First-principles data

## beta-silicon nitride, [1-100] axis strained by +3.6%, remaining dimensions unchanged
GFN1-xTB (tight binding) results
average electron effective mass: 1.28 m_e
expt.: Si3N4 (amorphous): electron mass = 0.5 m_e (film, approximate value)

## WMoSe4, ultrathin sheet, under an in-plane biaxial strain of +2%
GFN1-xTB (tight binding) results
average electron effective mass: 0.52 m_e

## Bi2TaSbO8 (Cm)
GGA-PBE results
average electron effective mass: 1.00 m_e

## Pb6SeS5 (C2/m), +0.75% isotropic strain within the (010) plane
GLLB-SC results
average electron effective mass: 0.20 m_e

## Ge3SiO8 (C2/m)
r2SCAN meta-GGA results
average electron effective mass: 0.31 m_e

## Zr3SiO8 (Immm), on the lattice of Sn3SiO8
revPBE results
average electron effective mass: 1.05 m_e

## orthorhombic magnesium silicon nitride, -1% isotropic strain within the (010) plane
PBE+D3 results
average electron effective mass: 0.35 m_e

## ScIn2AlO6 (Cm), uniaxial strain ∥ [100]: +1%
GGA-PBE results
average electron effective mass: 0.31 m_e

## MgSnGe2N4 (Cm)
r2SCAN meta-GGA results
average electron effective mass: 0.61 m_e

## Tl2MoO6 (P-31m)
GGA-PBEsol results
average electron effective mass: 0.39 m_e

## In2Al2P3As (R3m), -3.6% (0001) biaxial strain, out-of-plane dimension fixed
RPBE results
average electron effective mass: 0.29 m_e

## SnC8Si (P1), P1 configuration, 80% heteroatomic pairs
GGA-PBEsol results
average electron effective mass: 0.45 m_e

## K2PtC2 (P-3m1), [11-20], [1-100] shear strain component = +3.6%
GGA-PBE results
remark: doubtful
average electron effective mass: 0.25 m_e

## 4H-SiC (P63mc), +1% biaxial strain in the (0001) plane
GFN1-xTB (tight binding) results
average electron effective mass: 0.54 m_e
expt.: unstrained SiC (4H, P63mc): electron mass = 0.36 m_e (conductivity)

## Hf2ZrTiSe8 (I-42m)
GGA-PBE results
remark: doubtful: the gap is so narrow that the bands may be inverted
average electron effective mass: 0.36 m_e

## cubic perovskite lead zirconate
GGA-PBE results
average electron effective mass: 0.27 m_e

## Sr2MgGe2O7 melilite, [001] axis strained by +1%, remaining dimensions unchanged
GGA-PBE results
average electron effective mass: 0.40 m_e

## Al4TeSe2S (P3m1), lattice fixed to that of Ga4TeSe2S
r2SCAN meta-GGA results
average electron effective mass: 0.62 m_e

## WMo3S4Te4 (Pm), -3% isotropic strain within the (001) plane
rev-vdW-DF2 results
remark: doubtful
average electron effective mass: 0.51 m_e

## CdSb2 (Pna2_1)
GGA-PBE results
average electron effective mass: 0.11 m_e

## Sc3C2Br (P-3m1), on the lattice of Sc3C2Cl
r2SCAN meta-GGA results
average electron effective mass: 0.43 m_e

## LaTaN2O (Fmmm), uniaxial strain ∥ [010]: -1%
GGA-PBE results
average electron effective mass: 0.37 m_e

## Ba2Sc4HfZrO12 (Pm)
GGA-PBEsol results
average electron effective mass: 1.38 m_e

## LuScB2S6 (R-3)
WC results
average electron effective mass: 1.02 m_e

## manganese(II) chloride (C2/m)
DFT-LDA results
remark: doubtful
average electron effective mass: 1.84 m_e

## LuYAl2O6 (P4/mmm)
r2SCAN meta-GGA results
average electron effective mass: 0.47 m_e

## RbGaO2 (Fd-3m), +1% biaxial strain in the (001) plane
DFT-LDA results
average electron effective mass: 0.30 m_e

## potassium hexabromostannate (P2_1/c), -1% isotropic strain within the (001) plane
r2SCAN meta-GGA results
average electron effective mass: 0.64 m_e

## GaAlN2 (Pmn21)
GGA-PBE results
average electron effective mass: 0.25 m_e

## MgSnO3 (C2/m)
GGA-PBEsol results
average electron effective mass: 0.27 m_e

## Ga2AlAs3 (P-4m2)
GGA-PBEsol results
average electron effective mass: 0.05 m_e

## MgZnO2 (P3m1), +3% isotropic strain within the (0001) plane
GGA-PBEsol results
average electron effective mass: 0.23 m_e